Computed values

gas-phase reaction SeHCl → Se + HCl | transition-state theory on CCSD(T)//ωB97M-V (remark: not checked against measurements; the products need a change of spin) | log10 of the high-pressure-limit rate constant in s⁻¹ at 200 °C -8.4 | log10 of the high-pressure-limit rate constant in s⁻¹ at 300 °C -4.6 | log10 of the high-pressure-limit rate constant in s⁻¹ at 400 °C -1.9
gas-phase reaction SeH(NEtMe) → SeH(NHMe) + C2H4 | transition-state theory on ωB97M-V//PBE0-D3(BJ) (remark: not checked against measurements) | log10 of the high-pressure-limit rate constant in s⁻¹ at 200 °C -18.0 | log10 of the high-pressure-limit rate constant in s⁻¹ at 300 °C -12.5 | log10 of the high-pressure-limit rate constant in s⁻¹ at 400 °C -8.6
gas-phase reaction ZnHF → Zn + HF | transition-state theory on ωB97M(2)//PBE0-D3(BJ) (remark: not checked against measurements) | log10 of the high-pressure-limit rate constant in s⁻¹ at 200 °C -17.6 | log10 of the high-pressure-limit rate constant in s⁻¹ at 300 °C -12.1 | log10 of the high-pressure-limit rate constant in s⁻¹ at 400 °C -8.2
the gas-phase reaction SnH3(iBu) → SnH4 + Me2C=CH2 | transition-state theory on ωB97M-V//PBE0-D3(BJ) (remark: not checked against measurements) | log10 of the high-pressure-limit rate constant in s⁻¹ at 200 °C -21.7 | log10 of the high-pressure-limit rate constant in s⁻¹ at 300 °C -15.6 | log10 of the high-pressure-limit rate constant in s⁻¹ at 400 °C -11.3